formula	system	theory	remark	result
polar orthorhombic (Pca2_1) ZrO$_2$, Sr on 3.12% of cation sites, compensating O vacancies on 1.56% of O sites, uncompensated O vacancies on 1.56% of O sites	stress-free, one quasi-random Zr31SrO62 cell, single domain, axis 1 the long one and 3 along the polarization as counted from fluorite	PBEsol	not checked against measurements	e33 piezoelectric coefficient -1.59 C m⁻²; e31 piezoelectric coefficient -1.14 C m⁻²; e32 piezoelectric coefficient -1.69 C m⁻²; e15 piezoelectric coefficient -0.17 C m⁻²; e24 piezoelectric coefficient 0.74 C m⁻²
Zn-substituted wurtzite BeO (25% cation-site substitution)	stress-free, one quasi-random Be36Zn12O48 cell, single domain	HSE06	not checked against measurements	e33 piezoelectric coefficient 0.52 C m⁻²; e31 piezoelectric coefficient -0.30 C m⁻²; e15 piezoelectric coefficient -0.15 C m⁻²; e31,f -0.45 C m⁻²
cation–anion codoped Pca2₁ Hf$_{0.5}$Zr$_{0.5}$O$_2$ (Y on 6.25% of cation sites, H on 3.12% of anion sites)	stress-free, one quasi-random Hf15Zr15Y2O62H2 cell, single domain, axis 1 the long one and 3 along the polarization as counted from fluorite	r²SCAN+rVV10	not checked against measurements	e33 piezoelectric coefficient -1.44 C m⁻²; e31 piezoelectric coefficient -1.40 C m⁻²; e32 piezoelectric coefficient -1.59 C m⁻²; e15 piezoelectric coefficient -0.18 C m⁻²; e24 piezoelectric coefficient 0.64 C m⁻²
sulfur-substituted Zn$_{0.67}$Mg$_{0.33}$O in the wurtzite structure at an anion-site concentration of 8.33%	stress-free, one quasi-random Zn32Mg16O44S4 cell, single domain	PBEsol	not checked against measurements	e33 piezoelectric coefficient 1.32 C m⁻²; e31 piezoelectric coefficient -0.59 C m⁻²; e15 piezoelectric coefficient -0.45 C m⁻²; e31,f -1.26 C m⁻²
wurtzite ZnS with Ca on 41.7% of the cation sites	stress-free, one quasi-random Zn28Ca20S48 cell, single domain	r2SCAN	not checked against measurements	e33 piezoelectric coefficient 1.20 C m⁻²; e31 piezoelectric coefficient -0.19 C m⁻²; e15 piezoelectric coefficient -0.10 C m⁻²; e31,f -0.97 C m⁻²
ZrO$_2$:Nd (Pca2₁, 6.25% cation-site substitution, 1.56% of O sites vacant for charge balance)	(111) film at -2% biaxial strain, one quasi-random Zr30Nd2O63 cell, single domain, axis 1 the long one and 3 along the polarization as counted from fluorite	r²SCAN+rVV10	not checked against measurements; functionals disagree widely	e33 piezoelectric coefficient -1.89 C m⁻²
Hf$_{0.5}$Zr$_{0.5}$O$_2$:Li (Pca2₁, 6.25% cation-site substitution, 4.69% of O sites vacant for charge balance)	stress-free, one quasi-random Hf15Zr15Li2O61 cell, single domain, axis 1 the long one and 3 along the polarization as counted from fluorite	r²SCAN+rVV10	not checked against measurements; the polar phase is strongly distorted; functionals disagree widely	e33 piezoelectric coefficient 0.76 C m⁻²
polar o-HfO$_2$ co-doped on the cation sublattice with Al (6.25%) and Mo (3.12%)	stress-free, one quasi-random Hf29Al2MoO64 cell, single domain, axis 1 the long one and 3 along the polarization as counted from fluorite	LDA	not checked against measurements	e33 piezoelectric coefficient -1.71 C m⁻²; e31 piezoelectric coefficient -2.00 C m⁻²; e32 piezoelectric coefficient -1.66 C m⁻²; e15 piezoelectric coefficient -0.32 C m⁻²; e24 piezoelectric coefficient 0.78 C m⁻²
wurtzite-type Zn$_{0.67}$Mg$_{0.33}$O containing Ge at 4.17% of cation sites and charge-balancing cation vacancies at 4.17% of cation sites	stress-free, one quasi-random Zn28Mg16Ge2O48 cell, single domain	LDA	not checked against measurements	e33 piezoelectric coefficient 1.61 C m⁻²; e31 piezoelectric coefficient -0.56 C m⁻²; e15 piezoelectric coefficient -0.45 C m⁻²; e31,f -1.52 C m⁻²
Hf$_{0.75}$Zr$_{0.25}$O$_2$:Ge (Pca2₁, Ge on 6.25% of cation sites)	stress-free, one quasi-random Hf23Zr7Ge2O64 cell, single domain, axis 1 the long one and 3 along the polarization as counted from fluorite	HSE06	not checked against measurements	e33 piezoelectric coefficient -1.87 C m⁻²; e31 piezoelectric coefficient -3.07 C m⁻²; e32 piezoelectric coefficient -1.71 C m⁻²; e15 piezoelectric coefficient -0.66 C m⁻²; e24 piezoelectric coefficient 0.64 C m⁻²
polar orthorhombic Pca21 phase of Hf$_{0.5}$Zr$_{0.5}$O$_2$ with selenium on 1.56% of the anion sites	stress-free, one quasi-random Hf16Zr16O63Se cell, single domain, axis 1 the long one and 3 along the polarization as counted from fluorite	PBEsol	not checked against measurements	e33 piezoelectric coefficient -1.33 C m⁻²; e31 piezoelectric coefficient -1.46 C m⁻²; e32 piezoelectric coefficient -1.40 C m⁻²; e15 piezoelectric coefficient -0.14 C m⁻²; e24 piezoelectric coefficient 0.69 C m⁻²
polar orthorhombic Pca21 phase of HfO$_2$ with sulfur on 3.12% of the anion sites	stress-free, Hf32O62S2 cell, single domain, axis 1 the long one and 3 along the polarization as counted from fluorite	HSE06	not checked against measurements	e33 piezoelectric coefficient -1.44 C m⁻²; e31 piezoelectric coefficient -1.68 C m⁻²; e32 piezoelectric coefficient -1.46 C m⁻²; e15 piezoelectric coefficient -0.27 C m⁻²; e24 piezoelectric coefficient 0.59 C m⁻²
polar o-ZrO$_2$ co-doped on the cation sublattice with Al (3.12%) and V (3.12%)	stress-free, one quasi-random Zr30AlVO64 cell, single domain, axis 1 the long one and 3 along the polarization as counted from fluorite	LDA	not checked against measurements	e33 piezoelectric coefficient -1.88 C m⁻²; e31 piezoelectric coefficient -1.84 C m⁻²; e32 piezoelectric coefficient -1.98 C m⁻²; e15 piezoelectric coefficient -0.28 C m⁻²; e24 piezoelectric coefficient 1.00 C m⁻²
polar o-HfO$_2$ co-doped on the cation sublattice with Ba (6.25%) and Ta (12.5%)	stress-free, one quasi-random Hf26Ta4Ba2O64 cell, single domain, axis 1 the long one and 3 along the polarization as counted from fluorite	LDA	not checked against measurements	e33 piezoelectric coefficient -1.41 C m⁻²; e31 piezoelectric coefficient -1.63 C m⁻²; e32 piezoelectric coefficient -1.79 C m⁻²; e15 piezoelectric coefficient -0.22 C m⁻²; e24 piezoelectric coefficient 0.61 C m⁻²
Cd-substituted wurtzite ZnO (25% cation-site substitution)	(0001) film at 0% biaxial strain, one quasi-random Zn36Cd12O48 cell, single domain	LDA	not checked against measurements; the gap is narrow, which makes responses unsure	e33 piezoelectric coefficient 1.44 C m⁻²; e31 piezoelectric coefficient -0.70 C m⁻²; e15 piezoelectric coefficient -0.56 C m⁻²; e31,f -1.55 C m⁻²
cation–anion codoped Pca2₁ Hf$_{0.5}$Zr$_{0.5}$O$_2$ (La on 3.12% of cation sites, H on 1.56% of anion sites)	stress-free, one quasi-random Zr16Hf15LaO63H cell, single domain, axis 1 the long one and 3 along the polarization as counted from fluorite	HSE06	not checked against measurements	e33 piezoelectric coefficient -1.35 C m⁻²; e31 piezoelectric coefficient -1.95 C m⁻²; e32 piezoelectric coefficient -1.56 C m⁻²; e15 piezoelectric coefficient -0.33 C m⁻²; e24 piezoelectric coefficient 0.54 C m⁻²